{"formula": "monoclinic LuTl2LiBr6", "sg": "#14", "xc": "r2SCAN+rVV10", "mean atoms-in-molecules (AIM) basin volume for Li [Å^3]": 3.9, "mean atoms-in-molecules (AIM) basin volume for Tl [Å^3]": 31.3, "mean atoms-in-molecules (AIM) basin volume for Lu [Å^3]": 13.9, "mean atoms-in-molecules (AIM) basin volume for Br [Å^3]": 36.3}
{"formula": "Ca3Ga4Si2", "sg": "C2/m", "xc": "r²SCAN", "ΔE_f [eV atom⁻¹]": -0.57}
{"formula": "Y6C2Te3S", "sg": "C2/m", "xc": "r²SCAN", "unscreened plasma frequency [eV]": 3.08, "root-mean-square Fermi velocity [×10⁵ m/s]": 5.00, "ρ_0 × λ [×10⁻¹⁶ Ω m²]": 26.7, "ω_p,min [eV]": 1.72, "ω_p,max [eV]": 3.60, "resistivity scaling figure of merit ρλ for the best axis [×10⁻¹⁶ Ω m²]": 20.1}
{"formula": "tetragonal Ga2ZnRh4Ni", "sg": "#123", "xc": "r²SCAN", "mean atoms-in-molecules (AIM) basin volume for Ni [Å^3]": 10.3, "mean atoms-in-molecules (AIM) basin volume for Rh [Å^3]": 15.8, "mean atoms-in-molecules (AIM) basin volume for Zn [Å^3]": 10.1, "mean atoms-in-molecules (AIM) basin volume for Ga [Å^3]": 10.8}